Calculated properties

Q: What does LAK on r²SCAN geometries give for an O atom (bonded to 1 In, 1 Ga and 1 Zn; to 2 In and 1 Ga without the defect; 1.79 Å from the defect) at an O vacancy (charge +2; the missing O was bonded to 2 Ga and 1 Zn; nearest metals Zn at 1.9 Å, Ga at 2.1 Å, Ga at 2.7 Å, In at 3.6 Å and Ga at 3.8 Å) in a-InGaZnO4 (remark: such values missed their lab check; a learned potential made the glass; includes a lasting rearrangement of the glass)?
A: The ¹⁷O quadrupolar coupling constant C_Q is 5.34 MHz.